Relaxed structures from a DFT study of the gas-phase silylation Co(tmeda)Cl2 + SiH2Cl2 → Co(SiHCl2)(tmeda)Cl + HCl; tmeda: tetramethylethylenediamine

They can include metastable forms and fragments. Learned potentials proposed many of the starting structures.

A free molecule (6 C, 3 Cl, 1 Co, 17 H, 2 N and 1 Si atoms, quartet), relaxed in ωB97X-D3(BJ):
30
pbc="F F F"
Co 1.243 -0.179 -0.342
C 0.862 -0.511 2.589
H 0.263 -0.433 3.516
H 1.828 -0.011 2.741
H 1.059 -1.565 2.353
N 0.165 0.127 1.459
C -0.024 1.562 1.737
H -0.505 2.062 0.888
H 0.955 2.034 1.884
H -0.641 1.703 2.644
C -1.123 -0.542 1.182
H -1.894 -0.224 1.909
H -0.974 -1.622 1.316
C -1.597 -0.254 -0.238
H -2.582 -0.725 -0.413
H -1.723 0.829 -0.379
N -0.61 -0.721 -1.236
C -0.825 -0.059 -2.533
H -0.744 1.029 -2.414
H -0.052 -0.392 -3.239
H -1.819 -0.313 -2.947
C -0.673 -2.184 -1.412
H 0.114 -2.496 -2.109
H -1.662 -2.484 -1.805
H -0.48 -2.696 -0.462
Cl 2.474 -2.004 -0.152
Cl 0.57 3.28 -1.475
Si 2.136 1.895 -1.115
H 2.975 2.084 -2.33
Cl 3.282 2.811 0.383

A free molecule (6 C, 3 Cl, 1 Co, 17 H, 2 N and 1 Si atoms, doublet), relaxed in ωB97X-D3(BJ):
30
pbc="F F F"
Co -0.118 0.108 -1.138
C -1.19 2.611 0.153
H -1.077 3.096 -0.824
H -2.162 2.096 0.172
H -1.166 3.369 0.958
N -0.108 1.629 0.327
C 1.194 2.31 0.213
H 1.267 2.76 -0.785
H 1.299 3.092 0.989
H 2.014 1.588 0.322
C -0.241 0.942 1.623
H -1.31 0.772 1.811
H 0.137 1.567 2.452
C 0.497 -0.38 1.572
H 0.353 -0.95 2.507
H 1.576 -0.207 1.459
N 0.053 -1.181 0.406
C -1.287 -1.757 0.649
H -2.033 -0.958 0.754
H -1.287 -2.37 1.568
H -1.564 -2.383 -0.208
C 1.025 -2.278 0.207
H 1.995 -1.859 -0.09
H 1.14 -2.858 1.14
H 0.675 -2.944 -0.589
Cl -0.153 1.561 -2.78
Cl 1.99 -1.773 -3.197
Si -0.037 -1.337 -2.865
H -0.561 -1.008 -4.205
Cl -0.919 -3.256 -2.602

The products' complex (6 C, 4 Cl, 1 Co, 18 H, 2 N and 1 Si atoms, quartet), relaxed in ωB97X-D3(BJ):
32
pbc="F F F"
Co 1.077 0.047 -0.023
C -0.698 1.616 1.787
H -1.083 2.035 0.849
H -1.478 1.682 2.567
H 0.168 2.221 2.084
N -0.268 0.218 1.601
C 0.331 -0.285 2.849
H 1.193 0.344 3.11
H 0.689 -1.311 2.699
H -0.402 -0.257 3.676
C -1.39 -0.64 1.168
H -2.287 -0.455 1.787
H -1.091 -1.685 1.328
C -1.716 -0.411 -0.304
H -2.581 -1.031 -0.602
H -1.998 0.639 -0.467
N -0.547 -0.7 -1.165
C -0.389 -2.152 -1.376
H 0.504 -2.33 -1.987
H -0.244 -2.668 -0.419
H -1.276 -2.564 -1.89
C -0.684 -0.026 -2.47
H -0.757 1.059 -2.32
H 0.208 -0.237 -3.074
H -1.581 -0.387 -3.005
Cl 2.979 -0.983 -2.829
Cl 2.474 -1.641 0.48
Cl 2.636 3.17 1.08
Si 1.916 2.189 -0.631
H 2.996 -1.347 -1.572
H 2.97 2.466 -1.641
Cl 0.329 3.424 -1.292
